First-principles data

Crystal & Case & Functional & Shortest Ta-Al contact [Å] & Bader charge of the Ta solute [e] & Grain boundary expansion relative to the clean boundary, measured along the boundary normal [Å] \\
\hline
Ta substituting for Sc at the Σ3 (112)[1-10] symmetric tilt grain boundary in L12 Al3Sc & 0.61 solute atoms per nm² & r²SCAN & 2.72 & -1.12 & -0.03 \\